Calculated properties

## rhombohedral VScO<sub>3</sub> (R3c, rhombohedral)
PBEsol+U results
total magnetic moment per atom: 0.40 μB per atom

## spinel MgV2O4 (Fd-3m), +1.6% uniaxial strain along [001], other dimensions held
PBEsol+SOC results
remark: not the ground state
total magnetic moment per atom: 0.56 μB per atom

## VPd3 (Pm-3m), +0.8% biaxial strain in the (111) plane
PBEsol results
remark: not the ground state; doubtful
total magnetic moment per atom: 0.30 μB per atom

## orthorhombic In<sub>2</sub>Cu<sub>2</sub>NiCo<sub>3</sub> (Fmmm, orthorhombic)
PBEsol results
total magnetic moment per atom: 0.41 μB per atom